HSE06 gives yttrium at the barium position in BaAu2O4 (I4_1/a, No. 88) (remark: further charges may be stable) a (1+/0) defect level above the top of the valence band of 2.46 eV and a (1+/0) defect level below the bottom of the conduction band of 0.64 eV.

r2SCAN predicts that Ti on Zr's site next to interstitial F in monoclinic ZrO2 (P21/c) (remark: Ti_Zr–F_i can rearrange into a lower defect; F_i can rearrange into a lower defect) has an association energy (energy released on pairing) for Ti_Zr[0] + F_i[1−] → (Ti_Zr-F_i)[1−] of 0.18 eV and an association energy (energy released on pairing) for Ti_Zr[1−] + F_i[1−] → (Ti_Zr-F_i)[2−] of 0.05 eV.

r2SCAN gives the (110) surface of Li5La5Si4N12 (P-4b2) (ending in half a plane of La4N4 over N) a shift of the outer La atoms toward the vacuum, relative to the slab midplane of -0.09 Å and a shift of the outer N atoms toward the vacuum, relative to the slab midplane of -0.17 Å.

r2SCAN+rVV10 with HSE06 band edges predicts that phosphorus at the selenium position in Na3SiSe4 (P2_1/c, No. 14) (Wyck. 4e, frac. coords 0.48 0.15 0.22, defect's lowest-energy growth limit) has a defect formation enthalpy with the Fermi energy at midgap of 1.95 eV.

r2SCAN gives a pair made of chlorine at the sulfur position and a sulfur-site vacancy in zinc-blende ZnS (F-43m, No. 216) an association energy (energy released on pairing) for Cl_S[1+] + V_S[2+] → (Cl_S-V_S)[3+] of -0.83 eV and an association energy (energy released on pairing) for Cl_S[1+] + V_S[0] → (Cl_S-V_S)[1+] of 0.22 eV.

r2SCAN gives a (01-11)-oriented surface of Sr3HfTi2O9 (P-3m1, No. 164) (outermost layer Sr3O3, subsurface HfTi2O6, from the bulk band edges) an electron affinity χ of 1.41 eV.

r2SCAN gives a (001)-oriented surface of YFeCoB2 (I-4m2, No. 119) (outermost layer Y, subsurface B) a work function Φ of 3.57 eV.

HSE06 gives a pair made of boron at the silicon position and carbon at the nitrogen position in beta-Si3N4 (P6_3/m, No. 176) a (2+/1+) defect level above the top of the valence band of 0.14 eV, a (2+/1+) defect level below the bottom of the conduction band of 5.63 eV, a (1+/0) defect level above the top of the valence band of 1.16 eV, a (1+/0) defect level below the bottom of the conduction band of 4.62 eV, a (0/1−) defect level above the top of the valence band of 1.68 eV and a (0/1−) defect level below the bottom of the conduction band of 4.09 eV.

r2SCAN with HSE06 band edges predicts that interstitial Cu in 2H-CuAlO2 (P63/mmc) (in the growth that favours it most) has a formation energy at the VBM for charge state +1 of 1.93 eV.

HSE06 predicts that nitrogen at the tin position in Ta2RuPtSn2 (I-42d, No. 122) has a (1−/2−) defect level above the top of the valence band of 0.85 eV, a (1−/2−) defect level below the bottom of the conduction band of 0.59 eV, a (2−/3−) defect level above the top of the valence band of 1.01 eV and a (2−/3−) defect level below the bottom of the conduction band of 0.43 eV.

r2SCAN predicts that a (001)-oriented surface of SrLu2O4 (Pnma, No. 62) (outermost layer O, subsurface O and Sr) has a shift of the outer O atoms toward the vacuum, relative to the slab midplane of -0.19 Å.

HSE06 predicts that aluminum at the titanium position in pyrochlore Tm2Ti2O7 (remark: further charges may be stable; 4f levels left out) has a (2+/1−) defect level above the top of the valence band of 1.04 eV and a (2+/1−) defect level below the bottom of the conduction band of 3.37 eV.

r2SCAN gives a neutral nitrogen-site vacancy in La2RuAgN (P4/mmm, No. 123) (in the nitrogen-rich limit) a formation enthalpy of 3.87 eV.

r2SCAN with HSE06 band edges predicts that NbFeSb (F-43m) has a p-type pinning energy E_pin(p) − E_VBM of 0.01 eV and an n-type pinning energy below the conduction band minimum of -0.15 eV.

DD-RSH-CAM gives lithium at the tin position in β-SnSe (Cmcm, No. 63) (remark: By its imaginary polar vibration the perfect crystal would distort at 0 K, and these numbers are for the undistorted form) a (0/1−) defect level above the top of the valence band of 0.00 eV and a (0/1−) defect level below the bottom of the conduction band of 0.33 eV.

r2SCAN gives the (010) surface of La2Mg4IrPd (Amm2) (ending in La2Mg4IrPd over La2Mg4IrPd) a half the trace of the surface stress tensor (tensile positive) of 0.7 N/m.

r2SCAN+rVV10 gives the (101) surface of Cu2InGaTe4 (I-4) (ending in Cu over Te and Cu, from the bulk band edges) an electron affinity χ of 4.16 eV.

r2SCAN gives a chemically disordered alloy of Ta0.25Nb0.75ON (P2_1/c, No. 14) a mean separation between nearest-neighbor tantalum and oxygen atoms of 2.07 Å, a mean separation between nearest-neighbor tantalum and nitrogen atoms of 2.11 Å, a mean separation between nearest-neighbor niobium and oxygen atoms of 2.08 Å and a mean separation between nearest-neighbor niobium and nitrogen atoms of 2.11 Å.

r2SCAN gives a (101)-oriented surface of SrPdF4 (I4/mcm, No. 140) (outermost layer F, subsurface Pd, from the bulk band edges) an ionization energy of 6.54 eV.

DD-RSH-CAM predicts that carbon at the oxygen position in NZP-type RbZr2(PO4)3 (36f site at (0.05, 0.21, 0.2)) (remark: further charges may be stable) has a (1−/2−) defect level above the top of the valence band of 6.78 eV and a (1−/2−) defect level below the bottom of the conduction band of 2.17 eV.

r2SCAN gives a (10-10)-oriented surface of Y2In (P6_3/mmc, No. 194) (outermost layer YIn, subsurface 2 Y) a half the trace of the surface stress tensor (tensile positive) of 1.4 N/m.

r2SCAN with HSE06 band edges predicts that interstitial F in Li2B6O9F2 (Cc) has a PL FWHM (300 K, electron capture, initial charge 0) of 1.09 eV.

HSE06 predicts that molybdenum interstitial migration in HfO2 (Pca2_1, No. 29) (polar orthorhombic, +2 charge state) (remark: If the spin changes on the way, to 2 unpaired electrons, the barrier in r2SCAN could be as low as 2.79 eV; If the spin changes on the way, to 2 unpaired electrons, the barrier in HSE06 could be as low as 2.98 eV) has an Em along [1 0 0] of 3.16 eV.

r2SCAN+rVV10 predicts that the (01-12) surface of rhombohedral Bi (R-3m) (ending in Bi over Bi) has a γ_surf of 0.42 J/m2. In experiments on Bi (phase not stated), the mean surface energy is 0.5 J/m² (513 K).